At the HSE06 level, a Cr-for-B substitution in c-BN (-2 charge state, S = 5/2, nearly tetrahedral (Td) symmetry) shows an integrated spin density summed over all B sites of 0.69 electrons, an integrated spin density summed over all Cr sites of 3.67 electrons and an integrated spin density summed over all N sites of 0.64 electrons.

At the HSE06 level, a B-for-Mg substitution next to a Mg vacancy defect in MgO (q = 0, S = 1/2, approximate Cs symmetry) (remark: HSE06, which gave the structure, may spread the hole too far) shows an integrated spin density summed over all B sites of 0.00 electrons, an integrated spin density summed over all Mg sites of -0.02 electrons and an integrated spin density summed over all O sites of 1.02 electrons.